MoReS4, sheet, +1.5% biaxial strain in its plane; DFT-LDA; work function: 4.60 eV
Nb3I8, two-dimensional crystal; GGA-PBE; work function: 4.14 eV
TaSnS2Se2, two-dimensional crystal, in-plane strain: -0.8%, biaxial; revPBE; work function: 5.15 eV
Re2Se2STe, two-dimensional crystal; rSCAN (remark: doubtful); work function: 4.10 eV
GeSb2Se4, two-dimensional crystal, in-plane strain: +2.4%, biaxial; optB86b-vdW (remark: doubtful); work function: 5.19 eV
MoReSe4, two-dimensional crystal; PW91; work function: 4.34 eV
Hf3TaS3Se5, two-dimensional crystal, in-plane strain: +2%, biaxial; DFT-LDA; work function: 5.30 eV
PdTiMoSe6, sheet, +2.4% biaxial strain in its plane; GGA-PBE (remark: doubtful); work function: 5.41 eV
C, two-dimensional crystal, in-plane strain: -1.5%, biaxial; DFT-LDA (remark: doubtful); work function: 4.36 eV
ZrSnS2Se2, two-dimensional crystal, +2% uniaxial strain along the shortest lattice vector; GGA-PBEsol (remark: doubtful); work function: 6.18 eV
PdTa2S5Se, two-dimensional crystal, +1% uniaxial strain along the shortest lattice vector; PW91 (remark: doubtful); work function: 5.56 eV
TaS2, two-dimensional crystal, in-plane strain: +1.6%, biaxial; GGA-PBE; work function: 5.08 eV
NbSeTe, two-dimensional crystal, in the MoSeTe lattice; GGA-PBE (remark: doubtful); work function: 5.17 eV
VZrSe4, two-dimensional crystal, in-plane strain: +2.4%, biaxial; GGA-PBEsol; work function: 5.60 eV
Nb2Pt2S4Te3Se, two-dimensional crystal; GGA-PBEsol (remark: doubtful); work function: 4.56 eV
BiTaSe4, two-dimensional crystal, uniaxial strain of +1% in the sheet plane, transverse to the shortest primitive vector; MS2; work function: 5.62 eV
ReMoTe4, two-dimensional crystal; r²SCAN; work function: 4.48 eV
CuAlPBr, two-dimensional crystal, in-plane strain: -1%, biaxial; r²SCAN (remark: doubtful); work function: 4.50 eV
SbNbSe4, two-dimensional crystal, in-plane strain: +0.75%, biaxial; RPBE; work function: 5.26 eV
VSnS4, two-dimensional crystal, in-plane strain: +1.5%, biaxial; GGA-PBE; work function: 6.15 eV
NbW3Se8, two-dimensional crystal; r²SCAN; work function: 5.42 eV
TiTaS2Te2, two-dimensional crystal, in-plane strain: -2%, biaxial; GGA-PBE; work function: 4.49 eV
V2MoReS8, two-dimensional crystal; r²SCAN; work function: 5.90 eV
PdNb2S6, two-dimensional crystal, in-plane strain: +1.2%, biaxial; GGA-PBE; work function: 5.60 eV
NbWTe4, two-dimensional crystal; r²SCAN; work function: 5.05 eV
TaWS4, two-dimensional crystal, +3% uniaxial strain along the shortest lattice vector; PW91; work function: 5.90 eV
NbWVS6, sheet; GGA-PBE (remark: doubtful); work function: 5.80 eV
Ti2S3Se, sheet; DFT-LDA; work function: 5.83 eV
TiSSe, two-dimensional crystal; HSEsol (remark: doubtful: this k-mesh is coarse for a metal); work function: 5.29 eV
TaWS2Se2, two-dimensional crystal, uniaxial strain of -0.8% in the sheet plane, transverse to the shortest primitive vector; GGA-PBEsol (remark: doubtful); work function: 5.59 eV
TiSnS2Se2, two-dimensional crystal; GGA-PBEsol (remark: doubtful); work function: 5.86 eV
Nb3WS4Se4, sheet; WC (remark: doubtful); work function: 5.58 eV